Task: estimate the DFT (r2SCAN) result for As2BaFeMn in No. 119.
Answer: Curie–Weiss temperature -1340 K